First-principles data

Formula	Symmetry	System	Functional	Remark	Result
C1 N3 Nb1 Ti3	P4/mmm	-	r2SCAN	-	heat of formation -1.57 eV atom⁻¹
Cd1 O6 Pb1 Y2	R3	-	PBEsol	-	static k value 15.8
Fe2 Pd1 Pt1	P4/mmm	+2.4% (001) biaxial strain	r2SCAN	-	strain perpendicular to the (001) plane -2.439 %
Co5Li	P4/mmm	-	PBEsol	without LO-TO splitting	ω$_{max}$(Γ) 408 1/cm
In1 La1 Sr1 Zn1	F-43m	-	AM05	-	computed E$_g$ 0.00 eV
Mg4 Pd1 Sn1	I422	fixed Mg$_4$PdAl cell	HSE06	-	computed E$_g$ 0.00 eV
K2YBiS4	P2/m	+2.25% uniaxial strain along [100]	r2SCAN	-	V/N 26.9 Å^3/atom
Ag1 In2 Li1 Se4	I-4	-	HSE06	-	unit-cell parameter a 6.091 angstrom; c-axis lattice parameter 11.78 angstrom; ρ$_{calc}$ 5.017 g/cm3; average nearest-neighbor distance 2.589 angstrom; average distance from In to its 4 nearest neighbors 2.599 angstrom
W2IrPt	I4/mmm	-	HSE06	doubtful: it includes the strain energy of another functional's geometry	heat of formation -0.27 eV atom⁻¹
Mn4 Pd3 Pt1	P4/mmm	-	PET-OMat-S (machine-learned potential)	not the ground state	elastic stiffness coefficient c$_{44}$ 80.80 GPa; VRH Poisson's ratio 0.339; longitudinal sound speed in the polycrystalline material 4.199 km s⁻¹; speed of sound (shear waves, polycrystal) 2.072 km s⁻¹; Debye characteristic temperature from elastic data 279.9 K
As2 Cd1 O6 Pb1	R3	fixed CdSb$_2$PbO$_6$ cell	r2SCAN	without LO-TO splitting	ω$_{max}$(Γ) 763 1/cm
Cl3 F1 Rb1 Sb1	P1	-	PBEsol	-	bulk modulus B$_0$ 11 GPa
CuAgBr2Cl2	C2	-	r2SCAN+D3(BJ)	not the ground state	net magnetic moment μ 0.23 μ_B/atom
Ga3 Hg3 I3 Se1 Te2	P31m	-	PBEsol+D4	-	heat of formation -0.40 eV atom⁻¹
Cu1 Ga2 Li1 Se4	I-42m	+1% [100] uniaxial strain	BLYP	-	computed smallest direct gap 0.548 eV
Al2 Cu3 Ta1	P4/mmm	-	r2SCAN	-	heat of formation -0.17 eV atom⁻¹
Bi3 O4 Se2 Y1	Amm2	+1% (001) biaxial strain	HSE12s	-	computed E$_g$ 2.01 eV
Bi1 Sb1 Se2 Te1	P2$_1$/m	pressure: 2 GPa	BEEF-vdW	-	V/N 30.1 Å^3/atom
Pb3Zn2SeSTe3	Cm	-	WC	doubtful: it includes the strain energy of another functional's geometry	heat of formation -0.32 eV atom⁻¹
As1 In5 N2 Sb2	R3m	-	r2SCAN	without LO-TO splitting	ω$_{max}$(Γ) 509 1/cm
Al1 F6 Li1 Rb2	P-3m1	-1% (11-20) biaxial strain	r2SCAN	without LO-TO splitting	ω$_{max}$(Γ) 722 1/cm
Cu6 O8 Si1	F-43m	-	sX-LDA	-	computed E$_g$ 1.80 eV
Ba2Ga4TeSe7	Pm	-	BEEF-vdW	-	V/N 31.5 Å^3/atom
Ag1 Al1 Ta1	P4/nmm	-	PET-OMat-S (machine-learned potential)	-	bulk modulus B$_0$ 115 GPa
Al2 N6 Sc3 Y1	P-3m1	-	r2SCAN	-	heat of formation -1.77 eV atom⁻¹
Ca2PtAu	Fm-3m	-	PET-OMAD-S (machine-learned potential)	without LO-TO splitting	ω$_{max}$(Γ) 218 1/cm
ZnCd2Al3Bi3S3	Cm	-	r2SCAN	-	ρ$_{calc}$ 5.475 g/cm3; average nearest-neighbor distance 2.469 angstrom; unit-cell parameter a 7.461 angstrom; lattice parameter b 12.95 angstrom; c-axis lattice parameter 7.305 angstrom; angle β between the conventional lattice vectors a and c 109.9 °
Ag2CdI4	I-42m	-1.2% biaxial strain in the (100) plane	HSE06	without LO-TO splitting	ω$_{max}$(Γ) 141 1/cm
LaScPS	R3m	on the lattice of LaYPS	PBEsol	-	room-temperature resistivity 22.2 micro-ohm cm
Mg2ZnC3N6	C2/m	at 4 GPa	r2SCAN	-	longest N–X distance (X = first-shell neighbor) 1.221 angstrom; change in cell volume -3.584 %
Ga2 Ge1 Mn2	P-3m1	-	SevenNet-0 (machine-learned potential)	-	bulk modulus B$_0$ 85 GPa
Be1 Se2 Zn1	Pmn2$_1$	-	r2SCAN	-	V/N 19.8 Å^3/atom